First-principles data

Ag2 Cd1 S3 Se1 Si1 (#8)
functional: r2SCAN shifted to the HSE06 gap
index of refraction along b at a wavelength of 589 nm: 2.62
refractive index n for 589 nm light polarised at 12° to the c axis: 2.63
RI at 589 nm (vibration direction 22° from a): 2.71